Calculated properties

Task: estimate the EV93 result for Ga6AlP6As (R3m, rhombohedral) (under 1 GPa pressure).
Answer: theoretical E_gap 1.71 eV

Task: estimate the HSE06 hybrid DFT result for PdGa2F8 (C2/m, monoclinic) (under 1 GPa pressure).
Answer: theoretical E_gap 2.79 eV